{"compound": "scheelite-type CaMoO4", "space_group": "I41/a", "system": "C on O's site", "method": "HSE06", "remark": "further charges may be stable", "(3+/4+) thermodynamic transition level above the valence band edge [eV]": 2.36, "(3+/4+) thermodynamic transition level below the conduction band edge [eV]": 2.70, "(2+/3+) thermodynamic transition level above the valence band edge [eV]": 2.52, "(2+/3+) thermodynamic transition level below the conduction band edge [eV]": 2.54, "(+/2+) thermodynamic transition level above the valence band edge [eV]": 3.09, "(+/2+) thermodynamic transition level below the conduction band edge [eV]": 1.97}
{"compound": "CaZnF4", "space_group": "I4_1/a", "system": "V(F)", "method": "DD-RSH-CAM", "(-/+) thermodynamic transition level above the valence band edge [eV]": 9.15, "(-/+) thermodynamic transition level below the conduction band edge [eV]": 2.72}